Computed values

GGA-PBEsol gives ZrNbC (#62) a net magnetic moment μ of 0.00 μ_B/atom. r2SCAN, from the optical spectrum gives Sr2Mg2Rh (#129) a plasma frequency of the Drude term of 3.28 eV. r2SCAN+rVV10 gives BaCu6P2 (#139) an E_form of -0.36 eV per atom. r²SCAN predicts that CsLiHfTe3 (#63) has an ion-clamped dielectric constant of 8.25, a wavenumber of the softest optical phonon of 24 cm⁻¹, a highest Γ-point phonon frequency including LO–TO splitting of 389 cm⁻¹, a max. principal BEC of Hf of 8.44 e and a refractive index for light polarised along the slowest principal axis of 3.26. rev-vdW-DF2 predicts that BiTeF (#166) has a mass per unit volume of 7.41 g/cm³ and an energy above the lowest-energy combination of other phases of 64 meV atom⁻¹. r2SCAN+rVV10 predicts that barium chlorite (#12) has a wavenumber of the softest optical phonon of 63 cm⁻¹, a highest Γ-point phonon frequency including LO–TO splitting of 905 cm⁻¹, a summed width of the hyperbolic frequency windows of 246 cm⁻¹ and a lowest polar phonon frequency of 114 cm⁻¹. r2SCAN+rVV10 gives delafossite palladium cobaltate (#166) a net magnetic moment μ of 0.00 μ_B/atom. GGA-PBEsol predicts that Zr3Ti2Sn3 (#193) has a volume of 20.4 Å^3/atom.